Calculated properties

We ran r²SCAN on Sc_Al in Al1 N1 (most stable configuration of each charge state) (remark: not checked against measurements) and found that its relaxation volume (charge 0) is 7.0 Å³, its slope of the formation energy with tensile biaxial strain in the (001) plane (charge 0) is -180 meV/% and its slope of the formation energy with tensile strain under uniaxial stress along [100] (charge 0) is -64 meV/%.